- ordered In0.75Ga0.25Se0.75S0.25 in P3m1, at 4 GPa: HSEsol theoretical smallest direct gap 1.383 eV
- SnPbZrNbO6 in Imm2: r2SCAN density of states within about 0.2 eV of the Fermi level 0.247 states/eV per atom
- Sr2HfSnO6 in C2/m, at 4.5 GPa: optB88-vdW volume 13.4 Å³ per atom
- Mg3S2Se in P3m1: r2SCAN formation energy -1.59 eV per atom
- Ta6PtPd in P4/mmm: RPBE theoretical band gap 0.00 eV
- In3AsSb2 in I4/mmm, -4.5% biaxial strain in the (001) plane: PBE strain normal to the (001) plane 5.907 %
- PbSnCl4, sheet, on the lattice of PbSnBr4: SCAN theoretical band gap 2.70 eV
- Cu2CrF5 in C2/c: r2SCAN magnetic moment 0.38 μB per atom
- TiSi3O8 in P3m1: HSE06 theoretical band gap 6.05 eV
- TaMoCo3Ni3 in Pm: PBE lattice constant a 5.094 Å, lattice constant b 4.157 Å, lattice constant c 5.138 Å, density 10.99 g/cm³, mean distance to the nearest neighbour 2.497 Å, β of the conventional cell 119.0 °
- rhombohedral BaTiO3, +4.5% biaxial strain in the (0001) plane, other dimensions held: PBEsol energy relative to the unstrained cell 44.61 meV/atom, mean in-plane stress, positive in tension 11.10 GPa
- Mg2CdCaSe4 in Cm, on the lattice of Mg2CdCaS4: r2SCAN electron effective mass 0.22 electron masses